We ran PET-OMat-S (machine-learned potential) on the (11$\bar{2}$0) surface plane of rhombohedral W$_4$Mo$_3$ [R3m] (4.4 Å film) and found that its surface energy σ is 2.88 J m⁻².
We ran r2SCAN+SOC on the (110) surface plane of tetragonal Sc$_5$GeTe$_4$ [I4/m] (12.9 Å film) (remark: doubtful: it includes the strain energy of another functional's geometry) and found that its surface energy σ is 0.54 J m⁻².